First-principles data

[DFT (r2SCAN)] YMg2TaO6 [Pc] (remark: without LO-TO splitting): highest phonon wavenumber at q = 0 (without LO–TO splitting) = 778 1/cm
[r2SCAN+rVV10] GeSbSe2Br [R-3m]: V/N = 26.7 Å3/atom
[DFT (r2SCAN)] Heusler Ru2VSi: spin polarization of the current (negative for minority spin) = 0.00 %, smallest unscreened plasma frequency for any polarisation direction = 2.18 eV, ħω_p (largest principal component) = 2.18 eV, ρλ product = 23.4 10⁻¹⁶ Ω m², ρλ figure of merit along the optimum axis = 23.4 10⁻¹⁶ Ω m², ρλ figure of merit along the least favorable axis = 23.4 10⁻¹⁶ Ω m²
[r2SCAN+rVV10] As2TeS2 [P21/c]: theoretical band-gap energy = 1.56 eV
[DFT (r2SCAN)] Mg3Ta4O12F2(110) surface [P21/c]: surface formation energy = 1.06 J/m^2
[DFT (r2SCAN)] Tm2Ge2O7 [Fd-3m], (110) surface (remark: may be polar): surface formation energy = 1.79 J/m^2
[hybrid DFT (HSE06)] SnPBr [I41/a]: theoretical smallest valence-to-conduction band separation at the same k-point = 1.64 eV
[r2SCAN+rVV10] Na3Al3Sb4 [I-43d]: heat of formation = -0.25 eV atom⁻¹
[DFT (r2SCAN)] BaSnF4 [P4/nmm]: bulk modulus K = 26 GPa
[DFT (r2SCAN)] ScZr5C6 [C2/m]: calculated density = 6.09 g/cm3, energy relative to competing phases = 28 meV atom⁻¹, cohesive energy (E_coh) = 7.42 eV atom⁻¹, electronic density of states at the Fermi level N(EF) = 0.24 per eV per atom
[DFT (r2SCAN)] Ho16Ga31Sb(11-2) surface [Cm]: surface formation energy = 1.08 J/m^2
[r2SCAN+rVV10] KNO3 [Pmmn]: theoretical smallest valence-to-conduction band separation at the same k-point = 3.77 eV
[DFT (r2SCAN)] LaNiO3 [P21/m]: magnetic moment = 0.00 μB per atom
[the study of adsorption in HSE06+D4 (starting from r2SCAN's structures)] NiP(110) surface [Cmcm]: adsorption energy ΔE_H calculated with HSE06+D4 = -0.72 eV, adsorption energy ΔE_S calculated with HSE06+D4 = -0.64 eV, E_ads(H) − E_ads(S) (HSE06+D4) = -0.08 eV
[DFT (r2SCAN)] ZnO [F-43m]: magnetic moment = 0.00 μB per atom [measured: ZnO (P63mc): saturation moment per atom = 0.0045 μB (298 K, defect-induced, 480 nm sputtered oxygen-tuned film; thicker films diamagnetic, SQUID magnetometry)]
[DFT (r2SCAN)] Nb2B2As [Pmmn]: magnetic moment = 0.00 μB per atom
[r2SCAN+rVV10] K3Ir9In3Sn8 [R-3m]: bulk modulus K = 52 GPa
[DFT (r2SCAN)] MoCoB [Pnma], interstitial H atom (H_i): E_bind (single H interstitial) = -0.78 eV, effective volume of one added hydrogen atom = 2.2 Å3, ΔM_tot of the cell on adding one H atom = 0.00 μB
[hybrid DFT (HSE06)] BaSr4Si2Se4 [P21/m]: theoretical smallest valence-to-conduction band separation at the same k-point = 1.66 eV, theoretical electronic band gap Eg with SOC included = 1.57 eV
[r2SCAN+rVV10] α-Rh2O3: heat of formation = -0.93 eV atom⁻¹ [measured: Rh2O3 (phase not stated): formation enthalpy = -91.5 kcal/mol (298 K)]
[DFT (r2SCAN)] Ge2SeS2 [P21/c]: bulk modulus K = 12 GPa
[r2SCAN+rVV10] Cs2SnS3 [C2/m]: heat of formation = -1.16 eV atom⁻¹
[DFT (r2SCAN)] LiAgGa2O4 [P-3m1]: calculated density = 6.38 g/cm3, energy relative to competing phases = 21 meV atom⁻¹, cohesive energy (E_coh) = 4.48 eV atom⁻¹
[hybrid DFT (HSE06)] Na2AgAs [Cmme]: theoretical band-gap energy = 1.04 eV
[DFT (r2SCAN)] NaLa4Rh6Ga6 [Im-3m]: V/N = 20.4 Å3/atom
[r2SCAN+rVV10] Os2SbP7(211) surface [P1]: surface formation energy = 0.97 J/m^2
[DFT (r2SCAN)] Pd5Au4Sn(121) surface [P4/m]: adsorption energy E_ads of O at the r2SCAN level = 1.54 eV, energy of adsorption of OOH (r²SCAN meta-GGA) = 3.83 eV, r2SCAN adsorption energy of O relative to that of OOH = -2.29 eV
[r2SCAN+rVV10] GaC2H6TeBr [P1]: magnetic moment = 0.00 μB per atom
[r2SCAN+rVV10] In3SbSe3(111) surface [Pnma]: work function Φ = 4.45 eV
[hybrid DFT (HSE06)] La7Cu6RhO21 [R-3]: theoretical electronic band gap Eg with SOC included = 1.15 eV
[hybrid DFT (HSE06)] PbSnSeS [Cm]: theoretical band-gap energy = 1.27 eV
[r2SCAN+rVV10] Li6PbZnGa4F24 [P312]: V/N = 10.2 Å3/atom